F (space group No. 69) by TASK (remark: doubtful) → mh* (harmonic average over directions) 5.065 m_e
ordered Mg0.125Hg0.875O (space group No. 8) by LAK (remark: doubtful) → mh* (harmonic average over directions) 1.719 m_e
PbCdS2 (space group No. 156), at 2 GPa by r2SCAN (remark: doubtful) → mh* (harmonic average over directions) 0.661 m_e
SrGe2I6 (space group No. 12), +1% biaxial strain in the (001) plane by rev-vdW-DF2 (remark: doubtful) → mh* (harmonic average over directions) 0.861 m_e